Computed values

(100) O6Pb2SnTi surface in I4/m, 5.7-Å-thick slab / DFT-PBEsol (remark: doubtful: it includes the strain energy of another functional's geometry) / surface energy 0.56 J/m²
15R-SiC in R3m / DFT-PBEsol / lattice constant a 3.084 Å / lattice constant c 37.84 Å; vs observed: a = 3.08, c = 37.82 Å (15R)
(100) CoPtSi2 surface in Pmn21, 10.3-Å-thick slab / DFT-PBE / density of states within about 0.2 eV of the Fermi level 0.385 states/eV per atom
(100) CNTi4 surface in C2/m, 4.5-Å-thick slab / DFT-PBE / work function 3.81 eV